Computed values

Compound; Space group; Functional; ħω_max [meV]
3R-calcium disilicide; -; DFT-r2SCAN; 53
MnP-type platinum monogermanide; -; PBEsol + SOC; 31
TiP; P63/mmc; DFT-r2SCAN; 52
Zr5CuBi3; P6_3/mcm, no. 193; PBEsol + SOC; 30
SmIr2Ge2; P4/nmm, no. 129; DFT-r2SCAN; 36
WRu3; P63/mmc; DFT-r2SCAN; 33
MAX-phase Ti2GaC; -; DFT-r2SCAN; 85
Al8Si; I4/mmm, no. 139; DFT-r2SCAN; 44